With DFT (r2SCAN), we obtain for W substituting for Nb in Ti2NbAl3 (space group P-3m1) (1 in 6) a lattice parameter a of 4.521 Å, a unit cell dimension c of 5.496 Å, a mean dopant–neighbour distance over the 14 closest atoms of 2.894 Å and a relative change in volume per atom of -0.595 %.
With DFT (PBEsol), we obtain for Ti2CSb(10-10) surface (space group P63/mmc) (5.6-Å-thick slab) a workfunction of 3.24 eV.